First-principles data

Crystal & Symmetry & Case & Theory & Remark & Work function φ [eV] \\
\hline
Hf3VTe8 & R-3m & sheet, 1 monolayer & r2SCAN+D3(BJ) & doubtful & 5.25 \\
YB2C2(101) & I4/mcm & d_slab = 10.6 Å & WC & - & 3.10 \\
PdAgZn2(110) & Fm-3m & d_slab = 6.5 Å & r2SCAN & - & 4.60 \\
CaCuAl(100) & Pnma & d_slab = 10.5 Å & PBEsol & - & 3.96 \\
Ti3Ir2CuGaAl2(010) & Amm2 & d_slab = 6.2 Å & r2SCAN & - & 4.49 \\
Ti2BN(100) & Cmcm & d_slab = 7.8 Å & PBEsol & - & 3.76 \\
Ru3Ir2Co(10-10) & P-3m1 & d_slab = 9.2 Å & LDA & - & 4.81 \\
Ti5Co6Zn(001) & Immm & d_slab = 12.4 Å & r2SCAN & doubtful & 4.48 \\
Zr2ZnIn & - & (100) film, about 11 Å thick ({110} on the underlying tetragonal axes), with Sn for the outermost In & vdW-DF-cx & - & 3.47 \\
Ca5Zn4Ga(101) & P4/mmm & d_slab = 10.6 Å & r2SCAN+SOC & - & 3.07 \\
Sc4Ru2ZnGa(11-20) & R-3m & d_slab = 6.9 Å & PBEsol & - & 3.89 \\
CuTiGe(001) & I4/mmm & d_slab = 13.0 Å & HSE06 & - & 3.56 \\